First-principles data

Calculations on SrAuBi [P63/mmc] with WC yield a computed occupied-unoccupied gap of 0.000 eV.
Calculations on trigonal Ga6N2P3As [P3m1, No. 156] with r2SCAN meta-GGA yield a computed occupied-unoccupied gap of 0.000 eV.
Calculations on a neutral Sn-on-Ge antisite (site 3 of 3) in SnGe3S2Se2 [R3m] (32-atom cell) with HSE06 hybrid DFT yield a computed occupied-unoccupied gap of 0.188 eV.
With r2SCAN+D3(BJ), we obtain for a V_Nb^{×} center in tetragonal BaTi2Nb2O6 [P4/mmm, No. 123] (33-atom simulation cell) a computed occupied-unoccupied gap of 0.000 eV.
With r2SCAN+D3(BJ)-ATM, we obtain for AcCuTeO6 [P312] a computed occupied-unoccupied gap of 1.113 eV.
With DFT (PBEsol), we obtain for a Te_As center in hexagonal Rb2NaAs [P6_3/mmc, No. 194] (on 1 of 8 sublattice sites) a computed occupied-unoccupied gap of 0.000 eV.
With HSE06 hybrid DFT, we obtain for an O_i^{×} center in monoclinic TaAs2 [C2/m, No. 12] (36-atom simulation cell) a computed occupied-unoccupied gap of 0.030 eV.
With DFT (PBEsol), we obtain for a V_Si^{×} center (site 7 of 11) in monoclinic Sn2GeSi11 [Cm, No. 8] (42-atom simulation cell) a computed occupied-unoccupied gap of 0.000 eV.